Computed values

Y6CSe5 (C2/m) was studied in r2SCAN+SOC, where its density of electronic states g(E) within roughly 0.4 eV on either side of the Fermi level equals 0.398 states/eV per atom. Within r2SCAN, YNb$_3$Fe$_8$ (P3m1) is found to have a density of electronic states g(E) within roughly 0.4 eV on either side of the Fermi level of 0.780 states/eV per atom, a spin polarisation near the Fermi level of 18.95 % and a largest on-site spin moment of 2.660 μ_B. Carbon replacing nitrogen (C$_{\mathrm{N}}$) in Ga$_6$NP$_2$As$_3$ (Pm) (1 in 4) was studied in r2SCAN+rVV10, where its substitution energy E$_{sub}$ equals 1.7 eV. Within PBEsol, SrIrRh2Ga4 (R-3m) (remark: without LO-TO splitting) is found to have an ω$_{max}$(Γ) of 226 cm^-1. Within HISS, the (11-20) surface of CdZn3Se2Te2 (P3m1) (10.5 Å film) is found to have a VBM depth below vacuum of 6.1 eV. The (10-10) surface of TbPt2In (P63/mmc, hexagonal) (3.9 Å film) was studied in PBEsol, where its mean nearest-neighbour (NN) spacing equals 2.646 Å, its slab thickness d between the centres of the outermost atoms equals 2.447 Å and its shortest interatomic distance d$_{min}$ equals 2.605 Å. A sheet of BiSeBr (P3m1) (1 layer) was studied in HSE06+D3, where its theoretical energy gap equals 2.2 eV. Experiment gives bulk BiSeBr (Pnma) an optical gap of 1.5 eV (light polarised E parallel to c). Within HSE06, a (010) slab of PbCd$_2$ZnSe$_4$ (Cm) (8.5 Å film) is found to have a mean nearest-neighbour (NN) spacing of 2.547 Å, a slab thickness d between the centres of the outermost atoms of 7.261 Å and a shortest interatomic distance d$_{min}$ of 2.375 Å. Within TASK, HfSnS4 (Pmc21) is found to have an electron effective mass m* of 0.45 m_0. Fe7Co2 (P-3m1) was studied in PBEsol, where its density of electronic states g(E) within roughly 0.2 eV on either side of the Fermi level equals 0.652 states/eV per atom, its spin polarisation near the Fermi level equals 17.01 % and its largest on-site spin moment equals 2.591 μ_B. tetragonal Rh2NiInB (P4/mmm, tetragonal) was studied in HSE12, where its density of electronic states g(E) within roughly 0.4 eV on either side of the Fermi level equals 0.120 states/eV per atom. Br substituting for Se in Hf5Se4 (I4/m) (1 in 12) was studied in r2SCAN, where its lattice parameter a equals 10.44 Å, its lattice parameter c equals 3.498 Å, its average bond length at the dopant site (6 nearest neighbors) equals 2.874 Å and its change in average atomic volume equals 0.008 %.